DFT results

Ce₃AgS₆ (space group Cmc2₁); r2SCAN shifted to the HSE06 gap; long-wavelength limit of the optical refractive index n∞: 4.10; optical dielectric constant: 16.8; refractive index at a wavelength of 589 nm: 2.89; Δn(λ → ∞): 2.139; refractive-index anisotropy at 589 nm: 0.324; direct absorption onset at α = 1 μm⁻¹: 0.26 eV
V₂MoCr₂ (space group R-3m); r2SCAN meta-GGA; ε2^inter(3 eV): 27; ε2^inter(5 eV): 12
YSbSe (space group I4/mmm); r2SCAN+rVV10; cell volume per atom: 25.2 Å³/atom
MgSc₄Se₅ (space group I4/m); r2SCAN meta-GGA; Bader partial charge averaged over Mg sites: 1.69 e; Bader partial charge averaged over Sc sites: 1.58 e; Bader partial charge averaged over Se sites: -1.60 e
Sr₂ZnSn₃ (space group Pmm2), 119Sn Mössbauer spectroscopy; r2SCAN meta-GGA; mean isomer shift δ with respect to CaSnO₃ or SnO₂: 1.94 mm/s
BaCr2H6 (space group Cmmm); r2SCAN meta-GGA; electron band mass: 1.10 mₑ
Y3Rh4In4 (space group Immm); r2SCAN meta-GGA; Bader partial charge averaged over Y sites: 1.71 e; Bader partial charge averaged over Rh sites: -1.39 e; Bader partial charge averaged over In sites: 0.11 e
W₈Mn (space group I4/mmm); r2SCAN + SOC; magneto-crystalline anisotropy energy density K_MCA: -3.66 MJ/m³; MAE: -3.2 meV per magnetic atom; spin magnetization μ₀M: 0.20 T
ordered CuSe₁.₅S₀.₅ (space group Pm); r2SCAN meta-GGA (remark: metallic, and in good metals electrons carry most of the heat); B/G ratio: 2.64; vl: 4.40 km s⁻¹; transverse elastic wave velocity vt: 2.21 km s⁻¹; average sound speed v_avg: 2.47 km s⁻¹; θ_Debye: 277 K; κph,min: 0.69 W/mK
Tl₂InSbCl₆ (space group R3); r2SCAN+rVV10; shortest Sb–Cl distance: 2.49 Å; shortest In–Cl distance: 2.88 Å; shortest Tl–Cl distance: 3.18 Å
C₇H₆Br₂N₄Zn (space group P2₁/c); r2SCAN+rVV10; average Bader volume per Zn atom: 12.8 Å³; average Bader volume per C atom: 9.9 Å³; average Bader volume per N atom: 13.2 Å³; average Bader volume per H atom: 6.0 Å³; average Bader volume per Br atom: 40.4 Å³
CaPd₄Sb₂ (space group P4₂/mnm); r2SCAN meta-GGA; color coordinate L*: 79; color coordinate a*: 2; CIE 1976 b* coordinate: 7; chroma (C*ab): 7